Formula & Symmetry & Method & Remark & Energy of formation [eV per atom] & measured \\
\hline
tetragonal CoNi$_{2}$Cu$_{2}$ & I4/mmm & PET-OMat-S (machine-learned potential) & - & 0.09 & - \\
orthorhombic Na$_{3}$SbSe$_{2}$S$_{2}$ & Fmm2 & PET-OMat-S (machine-learned potential) & - & -0.76 & - \\
trigonal TaNbN & P3m1 & MACE-MPA-0 (machine-learned potential) & - & -0.86 & - \\
rhombohedral Tl$_{3}$NS$_{3}$ & R3m & r2SCAN & doubtful: it includes the strain energy of another functional's geometry & 0.02 & - \\
orthorhombic perovskite CaTiO$_{3}$ & - & PBEsol & - & -3.28 & formation enthalpy = -1660.6 kJ/mol (orthorhombic perovskite, 298 K) \\
VCoSi & F-43m & LDA & doubtful: it includes the strain energy of another functional's geometry & -0.64 & - \\
orthorhombic CoCuSi$_{2}$ & Pmn2$_{1}$ & rSCAN & doubtful: it includes the strain energy of another functional's geometry & -0.11 & - \\
InGa5Al2P8 & I-4 & PBEsol & - & -0.42 & - \\